Computed values

r2SCAN predicts that HfV2N3 (space group P2/c) has a volume of 10 Å³/atom.
PBEsol predicts that delafossite CuAlO2 (space group R-3m, rhombohedral) has a density of 5.13 g/cm³. As measured, it has a density of 5.104 g/cm³ (rhombohedral, X-ray).